DFT results

CuI (110), reaction Cu(PMe3)2* + I* → Cu vacancy + CuI(PMe3)2(g) at a top Cu atom (originally bonded to 3 I), 1.52 nm² cell
functional: ωB97M-V//r²SCAN+rVV10
remark: not checked against measurements; includes a rearrangement of the surface; the vacancy's form may be peculiar to r2SCAN+rVV10
E_des of the etch product: 3.08 eV

GaF3 in the amorphous phase, reaction Ga(NH3)* + 3 F* → Ga vacancy + GaF3(NH3)(g) at a top Ga atom (originally bonded to 5 F), 1.39 nm² cell
functional: RPBE//r²SCAN+rVV10
remark: not checked against measurements; one site of one small amorphous model
E_des of the etch product: 1.12 eV

FeCl2 (10-14), reaction Fe(NH3)* + 2 Cl* → Fe vacancy + FeCl2(NH3)(g) at a top Fe atom (originally bonded to 5 Cl), 1.50 nm² cell
functional: RPBE//r²SCAN+rVV10
remark: not checked against measurements; includes a rearrangement of the surface; its electronic state is in doubt; the vacancy's form may be peculiar to r2SCAN+rVV10
E_des of the etch product: -0.14 eV

(100) surface of β-ZrF4 with one ZrF4 unit added, reaction Zr(OiPr)* + 3 F* → ZrF3(OiPr)(g) at the added Zr atom (originally bonded to 6 F), 1.54 nm² cell
functional: ωB97M-V//r²SCAN+rVV10
remark: not checked against measurements
E_des of the etch product: 2.47 eV

CoCl2 (10-14) with one CoCl2 unit added, reaction Co(CH3CN)* + 2 Cl* → CoCl2(CH3CN)(g) at the added Co atom (originally bonded to 4 Cl), 1.49 nm² cell
functional: rev-vdW-DF2//r²SCAN+rVV10
remark: not checked against measurements
E_des of the etch product: 1.76 eV

fluorinated monoclinic ZrO2(-111), with 18.0 F per nm², reaction Zr(dmae)* + 3 F* → Zr vacancy + ZrF3(dmae)(g) (dmae = 2-dimethylaminoethoxide) at a top Zr atom (originally bonded to 6 F; already out on the surface, 6.4 Å from its lattice site), in a rebuilt form of the surface, 1.33 nm² cell
functional: r²SCAN+rVV10
remark: not checked against measurements; the surface has many rebuilt forms, and lower ones may exist; the surface is metastable, as it has a lower form
E_des of the etch product: 3.25 eV

MnCl2(10-14), reaction Mn(HCOO)* + Cl* → Mn vacancy + MnCl(HCOO)(g) at a top Mn atom (originally bonded to 5 Cl), 1.58 nm² cell
functional: ωB97M-V//r²SCAN+rVV10
remark: not checked against measurements
E_des of the etch product: 3.11 eV

SrF2 (111), reaction Sr(py)2* + 2 F* → Sr vacancy + SrF2(py)2(g) (py = pyridine) at a top Sr atom (originally bonded to 7 F), 1.29 nm² cell
functional: HSE06-D3(BJ)//r²SCAN+rVV10
remark: not checked against measurements; a state may be metastable; crowded by its periodic images
E_des of the etch product: 5.90 eV